Computed values

transition state of the gas-phase ligand exchange Rh(hfac)(CO)2 + AlCl3 → RhCl(CO)2 + Al(hfac)Cl2, singlet path, step 1 of 2; hfac: hexafluoroacetylacetonate by ωB97X-D3(BJ) → Rh–O distance (bond broken in the reaction) 2.10 Å, Mayer bond order of the Rh–O bond broken in the reaction 0.40, Al–Cl distance (bond broken in the reaction) 2.16 Å, Mayer bond order of the Al–Cl bond broken in the reaction 0.94, Rh–Cl distance (bond formed in the reaction) 2.69 Å, Mayer bond order (MBO) of the Rh–Cl bond created during the reaction 0.35
reactant complex of the gas-phase protolysis Rh(hfac)(CO)2 + N2H4 → Rh(NH2NH)(CO)2 + Hhfac, singlet; Hhfac: hexafluoroacetylacetone (enol), hfac: hexafluoroacetylacetonate by ωB97X-D3(BJ) → Rh–O distance (bond broken in the reaction) 2.08 Å, Mayer bond order of the Rh–O bond broken in the reaction 0.40, H–N distance (bond broken in the reaction) 1.02 Å, Mayer bond order of the H–N bond broken in the reaction 0.99, Rh–N distance (bond formed in the reaction) 2.12 Å, Mayer bond order (MBO) of the Rh–N bond created during the reaction 0.48